Calculated properties

[PBE] marcasite-type FeSe2 [Pnnm], neutral Fe-on-Se antisite, 24-atom cell (remark: doubtful): net magnetic moment of the simulation cell (spin only) = 2 Bohr magnetons
[rVV10] HfSSe [Cm], neutral Se vacancy (site 3 of 3), 27-atom cell, from the pure elements (remark: doubtful: it includes the strain energy of another functional's geometry): E_form = 3.30 eV
[PET-OMAD-S (machine-learned potential)] theta-Al2Cu [I4/mcm], gallium dopant on an aluminum site, site fraction 1/16: energy of substitution = 0.13 eV
[EAM (force field)] Pt3Ag2 [C2/m], (001) facet, 9.0 Å thin film: surface energy per unit area = 1.48 J m⁻²
[SevenNet-0+D3(BJ) (machine-learned potential)] Li3PSe2S2 [Fmm2]: ΔHf = -0.89 eV per atom
[PBE] As2Te3, sulfur dopant on an arsenic site (3-fold site) in a sheet, x_S = 8.33%: E_vac − EF = 4.66 eV
[r²SCAN] CdGeAs2, (110) film, about 8 Å thick (on the ordered crystal's own axes), with N for the outermost As: ionization potential = 5.10 eV
[rSCAN] Ta3WO8 [C2/m] (remark: doubtful: it includes the strain energy of another functional's geometry): ΔHf = -2.64 eV per atom
[PBE] 3R-MoSe2 [R3m], 2D sheet, 3 layers thick (remark: doubtful): ionization potential = 4.84 eV
[r²SCAN] ordered InP0.5Sb0.5 [R3m], neutral phosphorus vacancy, 28 atoms per supercell, pure elements as reference: E_form = 2.38 eV
[PBE] Cd6Te5Se [P31m], (10-10) facet, 6.9 Å thin film: ionization potential = 5.53 eV
[PBE] ZnIn2Se4 [I-4], neutral In-on-Zn antisite, 35-atom cell, from the pure elements (remark: doubtful: it includes the strain energy of another functional's geometry): E_form = 1.36 eV